Calculated properties

compound & space group & system & theory & result \\
\hline
Pd2AuCuSn4(10-10) surface & P-3m1, #164 & d_slab = 10.7 Å & DFT-PBEsol & DOS within ~0.2 eV of EF 0.514 states/eV per atom \\
Pt2Ni5(001) surface & C2/m, #12 & d_slab = 17.0 Å & SevenNet-l3i5 (machine-learned potential) & specific surface energy 2.4 J m⁻² \\